Calculated properties

Ca2AlTiSi2O9F (P1) by r2SCAN → bulk modulus K 133 GPa
LaScP (P4/nmm, tetragonal) by r2SCAN → plasma energy ħω_p 2.16 eV, root-mean-square Fermi velocity 3.35 ×10⁵ m/s, ρ·λ 38.8 ×10⁻¹⁶ Ω m², smallest principal plasma frequency 1.89 eV, ω_p,max 2.28 eV, resistivity × MFP along the best axis 35.0 ×10⁻¹⁶ Ω m²
Cs3Sn4Cl12 (Im-3m) by r²SCAN+rVV10 → mean Cs Bader volume 39.6 Å3, mean Sn Bader volume 19.5 Å3, mean Cl Bader volume 33.2 Å3
CuAu4Al2 (R-3m, rhombohedral) by r2SCAN → electronic DOS at the Fermi energy 0.23 per eV per atom
Ti5B2Te (I4/mcm, tetragonal) by r2SCAN → NN B–B separation 1.96 Å, minimum titanium–boron bond distance d_min 2.33 Å, minimum titanium–tellurium bond distance d_min 2.74 Å
RbLa2Br6 (C2/m, monoclinic) by r²SCAN+rVV10 → atomic volume 33 Å3/atom
RhAu8 (I4/mmm, tetragonal) by r2SCAN → reflectance at 450 nm 55 %, reflectance at 550 nm 62 %, reflectance at 633 nm 69 %, reflectance at 650 nm 71 %
BaMg2Ga4Al (R-3m) by r2SCAN → PDOS(E_F) of barium 5d orbitals per eV per atom of Ba 0.58, PDOS(E_F) of gallium 4s orbitals per eV per atom of Ga 0.11, PDOS(E_F) of gallium 4p orbitals per eV per atom of Ga 0.33, PDOS(E_F) of aluminum 3p orbitals per eV per atom of Al 0.25
Y2Sc2BiSb (I4mm) by r²SCAN+rVV10 → real part of the relative permittivity at 633 nm 4.3, dielectric loss factor ε″ at 633 nm wavelength 8.0
Rb2PbW3O12 (R-3m) by r2SCAN → mean Bader charge on rubidium atoms 0.92 e, mean Bader charge on lead atoms 2.24 e, mean Bader charge on tungsten atoms 3.19 e, mean Bader charge on oxygen atoms -1.14 e
CsAlF4·2H2O (C2/c) by r2SCAN → theoretical E_g 7.3 eV
Sr(BF4)Br (Pmn21, orthorhombic) by r2SCAN → electron effective mass along c 0.49 m_e, m_e* along a 0.56 m_e, electron mass parallel to the b-axis 0.57 m_e